{"compound": "YAl3Cl12", "space_group": "P3_112, no. 151", "method": "r2SCAN+rVV10", "occupation n_4d per Y atom": 1.6, "occupation n_3p per Al atom": 1.4, "occupation n_3p per Cl atom": 5.4, "VBM-referenced center of mass of the occupied Cl 3p partial DOS [eV]": -1.83}
{"compound": "TlPbVO5", "space_group": "C2/c, no. 15", "method": "r2SCAN", "occupation n_6p per Pb atom": 0.8, "VBM-referenced center of mass of the occupied Pb 6p partial DOS [eV]": -2.77, "occupation n_3d per V atom": 2.9, "VBM-referenced center of mass of the occupied V 3d partial DOS [eV]": -2.97, "occupation n_2p per O atom": 4.8, "VBM-referenced center of mass of the occupied O 2p partial DOS [eV]": -2.04}
{"compound": "BaCaAu4Bi2", "space_group": "R-3m, no. 166", "method": "r2SCAN+rVV10", "occupation n_6p per Bi atom": 3.8, "occupied Bi 6p band center relative to the Fermi level [eV]": -3.15}
{"compound": "Na(H2)(SH)", "space_group": "Pmc2_1, no. 26", "method": "r2SCAN+rVV10", "occupation n_1s per H atom": 0.8, "VBM-referenced center of mass of the occupied H 1s partial DOS [eV]": -5.77, "occupation n_3p per S atom": 5.0, "VBM-referenced center of mass of the occupied S 3p partial DOS [eV]": -1.54}
{"compound": "Mn5Ga2B2", "space_group": "Cmce", "method": "r2SCAN", "occupation n_2p per B atom": 2.8, "occupied B 2p band center relative to the Fermi level [eV]": -4.59}
{"compound": "Na3BaSr2BiSb2", "space_group": "Amm2, no. 38", "method": "r2SCAN+rVV10", "occupation n_5p per Ba atom": 6.0, "VBM-referenced center of mass of the occupied Ba 5p partial DOS [eV]": -13.55, "occupation n_6s per Bi atom": 1.8, "VBM-referenced center of mass of the occupied Bi 6s partial DOS [eV]": -9.76, "occupation n_6p per Bi atom": 4.8, "VBM-referenced center of mass of the occupied Bi 6p partial DOS [eV]": -1.16}
{"compound": "YTa2Pd9", "space_group": "P4/mmm, no. 123", "method": "r2SCAN", "occupation n_4d per Y atom": 2.0, "occupied Y 4d band center relative to the Fermi level [eV]": -3.87, "occupation n_5d per Ta atom": 3.7, "occupied Ta 5d band center relative to the Fermi level [eV]": -3.95, "occupation n_4d per Pd atom": 9.2, "occupied Pd 4d band center relative to the Fermi level [eV]": -4.14}
{"compound": "Mg4MnAu5", "space_group": "P4/mmm, no. 123", "method": "r2SCAN", "occupation n_3d per Mn atom": 5.5, "occupied Mn 3d band center relative to the Fermi level [eV]": -3.47, "occupation n_5d per Au atom": 9.8, "occupied Au 5d band center relative to the Fermi level [eV]": -5.08}
{"compound": "FrCuNpSe3", "space_group": "Cmcm, no. 63", "method": "r2SCAN+rVV10", "occupation n_3d per Cu atom": 9.7, "VBM-referenced center of mass of the occupied Cu 3d partial DOS [eV]": -1.75, "occupation n_6d per Np atom": 2.4, "occupation n_5f per Np atom": 4.0, "VBM-referenced center of mass of the occupied Np 5f partial DOS [eV]": -0.77, "occupation n_4p per Se atom": 4.6}
{"compound": "K2Hg(SeO3)2", "space_group": "R-3m, no. 166", "method": "r2SCAN", "occupation n_2p per O atom": 5.0, "VBM-referenced center of mass of the occupied O 2p partial DOS [eV]": -2.41}
{"compound": "Nb2OF8", "space_group": "P2/c", "method": "r2SCAN+rVV10", "occupation n_4d per Nb atom": 2.2, "VBM-referenced center of mass of the occupied Nb 4d partial DOS [eV]": -3.22, "occupation n_2p per O atom": 4.7, "VBM-referenced center of mass of the occupied O 2p partial DOS [eV]": -1.08, "occupation n_2p per F atom": 5.4, "VBM-referenced center of mass of the occupied F 2p partial DOS [eV]": -1.99}
{"compound": "K3LiPb2O6", "space_group": "C2/m, no. 12", "method": "r2SCAN", "occupation n_2p per O atom": 5.0, "VBM-referenced center of mass of the occupied O 2p partial DOS [eV]": -1.09}
{"compound": "Sr2RhO4", "space_group": "I4/mmm, no. 139", "method": "r2SCAN", "occupation n_4d per Rh atom": 6.9, "occupied Rh 4d band center relative to the Fermi level [eV]": -3.86, "occupation n_2p per O atom": 5.1, "occupied O 2p band center relative to the Fermi level [eV]": -3.14}
{"compound": "Cu2Au5Ga", "space_group": "I4/mmm, no. 139", "method": "r2SCAN", "occupation n_4p per Ga atom": 2.5, "occupied Ga 4p band center relative to the Fermi level [eV]": -4.25}
{"compound": "La2MgIr4As3", "space_group": "P-4m2, no. 115", "method": "r2SCAN", "occupation n_4s per As atom": 1.5, "occupied As 4s band center relative to the Fermi level [eV]": -12.36, "occupation n_4p per As atom": 3.5, "occupied As 4p band center relative to the Fermi level [eV]": -4.91}
{"compound": "V3Rh2", "space_group": "I4/mmm, no. 139", "method": "r2SCAN", "occupation n_3d per V atom": 3.9, "occupied V 3d band center relative to the Fermi level [eV]": -2.01, "occupation n_4d per Rh atom": 8.3, "occupied Rh 4d band center relative to the Fermi level [eV]": -3.13}